Crystal; Symmetry; Case; Method; Remark; Result
ZB GaAs; -; substitutional oxygen on the arsenic site adjacent to arsenic on the gallium site, charge +1, atom: Ga with 1 O at 2.00 Å and 3 As at 2.44 to 2.51 Å, 2.0 Å from the defect; r²SCAN ΔSCF; "such values missed their lab check, which had only other elements; one k-point can split like atoms by about 0.3 eV"; "Ga 2p binding energy shift with respect to the pristine bulk 0.57 eV; Ga 2p BE shift due to initial-state effects, relative to the perfect lattice 0.38 eV; core-hole screening component of the gallium 2p XPS chemical shift vs. the defect-free crystal 0.19 eV"
reaction Ni(dmap)2(g) + 2 SiH3Cl(g) → NiSi2(s) + CH3N(CH3)CH2C(CH3)O(g) + CH3CHCH2(g) + CH3NCH2(g) + 2 H2(g) + 2 HCl(g) + H2O(g); -; dmap: 1-dimethylamino-2-propoxide; ωB97M(2) with measured sublimation enthalpies and rev-vdW-DF2's formation energy of the solid; the same calculation in ωB97M-V missed its lab check; heat of reaction at 298 K (ΔH) 2.18 eV
zinc-blende-type GaN alloyed with Zn and Ti at cation fractions of 25% and 25%, respectively; -; unstressed, disorder represented by a single Ga24Zn12Ti12N48 quasirandom cell; LDA; not checked against measurements; unit-cell dimension a 4.492 Å
N/Ti-terminated TiN(100) with adsorbed Ti(CH3NCH2); -; -; rev-vdW-DF2; -; "net Bader charge of the adsorbate 0.16 e; work function change upon adsorption at one adsorbate per 1.07 nm² -0.14 eV; upper end of the adsorbate's harmonic vibrational spectrum 3059 cm^-1"
Gd,Sc-codoped polar orthorhombic (Pca2_1) ZrO2 with Gd on 3.12% and Sc on 3.12% of the cation sites and compensating vacancies on 1.56% of the O sites; -; σ = 0, Zr30GdScO63 SQS (one configuration), lowest path found for P reversal of 32 f.u., no constraint on the path; LDA; not checked against measurements; polarization reversal barrier 22.7 meV per formula unit
baddeleyite-type HfO2; -; substitutional magnesium on the hafnium site, charge -1, spin 1/2, about C1 symmetry, nucleus: O with 3 Hf at 2.04 to 2.18 Å, 2.71 Å from the atom with the most spin; HSE; "this charge is never the stable one; the sign means little, as η is near 1"; "quadrupolar coupling constant χ of oxygen-17 1.33 MHz; quadrupole asymmetry parameter 0.90"
non-crystalline Zn2SiO4; -; reaction Zn-O + H2O → Zn-OH + H-O of one molecule with one Zn-O bond, averaged over 3 representative bonds; rev-vdW-DF2 on r²SCAN+rVV10 geometries; "the same calculation in r2SCAN+rVV10 missed its lab check on reaction energies; a learned potential made the glass; the search is unsure in glasses with a metal; many such bonds gave no path; at some sites the attacked bond doesn't fully break; at some sites it includes a lasting rearrangement of the glass"; ΔEr with respect to the isolated gas molecule and the empty glass host (exothermic if < 0) 0.51 eV
wurtzite AlN with Zr on 6.25% of the cation sites and compensating vacancies on 2.08% of the cation sites; -; (0001) film at +3% biaxial strain, one quasi-random Al44Zr3N48 cell, single domain; r²SCAN; the same calculation in r2SCAN+rVV10 missed its lab check; d33,f along the film normal 11.32 pm/V
gas-phase ion-pair formation e⁻ + InCl3(NMe3) → InCl3⁻ + NMe3⁺ + e⁻; -; -; ωB97M-V//ωB97X-D3(BJ); not checked against measurements; thermodynamic energy threshold E_thr at 0 K 6.88 eV
InGaZnO4; P2/m; zinc on the gallium site adjacent to substitutional hafnium on the indium site, ordered-cation model, ground-state structure for each q; HSE; "the supercell may bias an open shell's anisotropy; not checked against measurements"; "gradient of formation energy against tensile biaxial strain, (001) plane, charge +1, p-type limit (EF at VBM) 16 meV/%; strain coefficient of the formation energy for uniaxial stress along [100], tension positive, charge state q = +1, EF = VBM -13 meV/%"
clean anatase TiO2(101) surface; -; ordered monolayer of the amine C6H7N (R-NH2 → RNH2*, R = phenyl); r²SCAN+rVV10 on rev-vdW-DF2 geometries; "not checked against measurements; a small difference, which magnifies errors"; "reaction energy per additional molecule as coverage goes from 2.58 to 3.45 nm⁻² (negative if favourable) -1.4 eV; reaction energy per additional molecule as coverage goes from 3.45 to 5.17 nm⁻² (negative if favourable) -0.5 eV"
amorphous In-Ga-Zn oxide (In:Ga:Zn = 1:3:2); -; hydroxyl's H at interstitial H (charge +1); r²SCAN; "such values missed their lab check, which had only other elements; a learned potential made the glass"; ²H nuclear quadrupole coupling constant C_Q for H on O coordinated to 1 In and 2 Zn (mean absolute value, 3 sites) 0.255 MHz